amorphous InGaZnO4, O atom (bonded to 2 In and 1 Ga; 2.60 Å from the defect) at an O vacancy holding one H (charge +1; as H on metal; the missing O was bonded to 2 Ga and 1 Zn; nearest metals Ga at 1.8 Å, Zn at 2.0 Å, Ga at 2.8 Å, Zn at 3.2 Å and In at 3.3 Å) by DFT-r2SCAN (remark: such values missed their lab check; a learned potential made the glass) => C_Q(¹⁷O) 5.18 MHz, electric field gradient asymmetry parameter 0.45